Calculated properties

clean Ru(0001) vs. amorphous HfO$_2$ with 6.7 OH/nm², initial uptake of bis(cyclopentadienyl)dimethylhafnium with no inhibitor, precursor supplied at 10 Pa by transition-state theory on optB88-vdW//r2SCAN+rVV10 (no better than guessing on published processes) (remark: r2SCAN+rVV10 missed its lab check on sticking probabilities; first steps on ideal surfaces, not a film's selectivity; one patch of a glass that a learned potential made; this approach missed its lab check on selectivity; uptake on Ru(0001) may be too high) → log10[uptake rate on Ru(0001) / uptake rate on HfO$_2$] at 250 °C 2.5, log10[uptake rate on Ru(0001) / uptake rate on HfO$_2$] at 350 °C 3.1